Calculated properties

[r2SCAN+rVV10] isolated Co atom adsorbed on Ru(0001) covered by two pseudomorphic Cu overlayers (remark: the added element's arrangement is assumed): distance to the nearest Cu atom (at its lowest site) = 2.30 Å, height above the clean surface's outermost atom (at its lowest site) = 1.12 Å, Bader charge (at its lowest site) = 0.16 e, magnitude of its Hirshfeld spin moment (at its lowest site) = 2.10 μB, energy in the hcp hollow less that in the fcc hollow = -0.055 eV